Computed values

r2SCAN predicts that Pb6SeTe5 (space group P-3m1) has a theoretical widest gap near the Fermi level of 0.987 eV and a theoretical gap between filled and empty levels of 0.987 eV.